First-principles data

Task: estimate the r2SCAN result for the Mg-Ni-Rh-Ga compound MgNiRhGa (F-43m).
Answer: states at the Fermi level 0.47 per eV per atom

Task: estimate the r2SCAN result for the Ta-Zn compound TaZn16 (Cmcm).
Answer: states at the Fermi level 0.20 per eV per atom

Q: What does r2SCAN give for NbYAsO (P4/nmm)?
A: The states at the Fermi level is 0.40 per eV per atom.

Task: estimate the r2SCAN result for SrZrNi2As2 (strontium zirconium nickel arsenide) (P63/mmc).
Answer: states at the Fermi level 0.34 per eV per atom

Task: estimate the r2SCAN result for the Hf-Mn-Ru compound Hf2MnRu (P4/mmm).
Answer: states at the Fermi level 0.69 per eV per atom

Q: What does r2SCAN give for Sc3GaN (scandium gallium nitride) (Cmcm)?
A: The states at the Fermi level is 0.42 per eV per atom.

Q: What does r2SCAN give for the Pt-Au compound Pt3Au (Pm-3m)?
A: The states at the Fermi level is 0.85 per eV per atom.

Q: What does r2SCAN+rVV10 give for La6TeBr8 (R-3)?
A: The states at the Fermi level is 0.50 per eV per atom.

Task: estimate the r2SCAN result for the Mn-Pd-Cu-Au compound MnPd2Cu2Au (Pmc21).
Answer: states at the Fermi level 0.28 per eV per atom

Task: estimate the r2SCAN result for CaZr2F11 (calcium zirconium fluoride) (Ibam).
Answer: states at the Fermi level 0.72 per eV per atom

Task: estimate the r2SCAN result for the Yb-Be compound YbBe13 (Fm-3c).
Answer: states at the Fermi level 0.19 per eV per atom

Task: estimate the r2SCAN result for Sc5SbSe5 (C2/m).
Answer: states at the Fermi level 0.37 per eV per atom

Q: What does r2SCAN give for the La-Mn-Rh compound La2MnRh2 (Immm)?
A: The states at the Fermi level is 0.72 per eV per atom.

Q: What does r2SCAN give for the La-Al compound La2Al (Pnma)?
A: The states at the Fermi level is 0.76 per eV per atom.

Task: estimate the r2SCAN result for Ba2GaGe (barium gallium germanide) (P21/m).
Answer: states at the Fermi level 0.081 per eV per atom

Q: What does r2SCAN+rVV10 give for Ta6TeSe2 (C2/m)?
A: The states at the Fermi level is 0.67 per eV per atom.

Q: What does r2SCAN give for PtSrAsO6 (P312)?
A: The states at the Fermi level is 0.35 per eV per atom.

Q: What does r2SCAN give for Ti3SnN2 (titanium tin nitride) (P63/mmc)?
A: The states at the Fermi level is 0.60 per eV per atom.

Task: estimate the r2SCAN result for the Mn-Ni-Pt compound MnNiPt6 (P4/mmm).
Answer: states at the Fermi level 0.91 per eV per atom

Q: What does r2SCAN give for Ta3As (I-4)?
A: The states at the Fermi level is 0.48 per eV per atom.

Task: estimate the r2SCAN+rVV10 result for ordered Y2BiSb0.5As0.5 (P2/m).
Answer: states at the Fermi level 0.12 per eV per atom

Task: estimate the r2SCAN result for the Ti-Bi compound Ti2Bi (I4/mmm).
Answer: states at the Fermi level 0.60 per eV per atom

Task: estimate the r2SCAN+rVV10 result for NaAg2OsBr8 (sodium silver osmium bromide) (P2/m).
Answer: states at the Fermi level 0.29 per eV per atom

Q: What does r2SCAN give for SrIrAgGe (strontium iridium silver germanide) (P4/nmm)?
A: The states at the Fermi level is 0.43 per eV per atom.

Task: estimate the r2SCAN result for Cu7ZnSi2 (copper zinc silicide) (I4/mmm).
Answer: states at the Fermi level 0.25 per eV per atom

Q: What does r2SCAN give for Nb5AlAs2 (niobium aluminum arsenide) (I4/mcm)?
A: The states at the Fermi level is 0.47 per eV per atom.

Q: What does r2SCAN give for the La-Pd-Cu compound LaPd8Cu4 (I4/mmm)?
A: The states at the Fermi level is 0.37 per eV per atom.

Q: What does r2SCAN give for UMo13P9 (uranium molybdenum phosphide) (P-6m2)?
A: The states at the Fermi level is 0.45 per eV per atom.

Task: estimate the r2SCAN result for MgNi2Si (magnesium nickel silicide) (Pnma).
Answer: states at the Fermi level 0.37 per eV per atom

Q: What does r2SCAN give for the Mg-Ir-Zn compound Mg3IrZn8 (R3m)?
A: The states at the Fermi level is 0.22 per eV per atom.

Q: What does r2SCAN+rVV10 give for Ba4AuBi2As2 (C2/m)?
A: The states at the Fermi level is 0.090 per eV per atom.

Q: What does r2SCAN give for BaLaPt8B2 (P6/mmm)?
A: The states at the Fermi level is 0.28 per eV per atom.